When the gas-phase ion-pair formation e⁻ + IrCp(CO)(CNMe) → IrCp(CO)⁺ + CNMe⁻ (as loosely held pieces) + e⁻ (CNMe: methyl isocyanide) is calculated with PBE0-D3(BJ)//ωB97X-D3(BJ) (remark: not checked against measurements), the thermochemical reaction threshold ΔE(0 K) is 10.37 eV.

We ran CCSD(T)//ωB97X-D3(BJ) on the gas-phase ion-pair formation e⁻ + LaMe → La⁺ + CH3⁻ + e⁻ (remark: not checked against measurements; an atom's spin-orbit lowering may be too small) and found that its thermochemical reaction threshold ΔE(0 K) is 8.27 eV.